{"compound": "dried a-SiO₂ with strained, exposed Si sites and 1.4 free OH/nm²", "system": "reaction O-H* + GeCl4 → O-GeCl3* + HCl, 1.45 nm² periodic slab model", "method": "r2SCAN+rVV10", "remark": "one patch of a glass that a learned potential made; the slab has a lower form", "Bader charge of the reacting O atom at the transition state [e]": -1.41, "Bader charge of the reacting H atom at the transition state [e]": 0.57, "Bader charge of the reacting Ge atom at the transition state [e]": 2.07, "Bader charge of the reacting Cl atom at the transition state [e]": -0.59}